DFT results

We ran DD-PBE0 + transition-state theory with r2SCAN prefactors on H interstitial in amorphous In-Zn-O (In:Zn = 2:1) (S6 (168-atom structural model)) (remark: a learned potential made the glass; the activation energy is too high, to judge by measurements) and found that its log₁₀(D / cm² s⁻¹) in charge state +1 at 100 °C is -15.2, its log₁₀(D / cm² s⁻¹) in charge state +1 at 200 °C is -12.5, its log₁₀(D / cm² s⁻¹) in charge state +1 at 300 °C is -10.6 and its log₁₀(D / cm² s⁻¹) in charge state +1 at 400 °C is -9.4. We ran ωB97M-V/SMD//B3LYP-D4 with no outer waters on the aqueous conversion of [RuF(OH)2(H2O)3]⁺ (octahedral, triplet) to [RuOF(H2O)4]⁺ (octahedral, triplet) (balanced with H2O(l)) (remark: not checked against measurements) and found that its standard Gibbs energy difference (products − reactants) at 25 °C is -4.0 kJ/mol.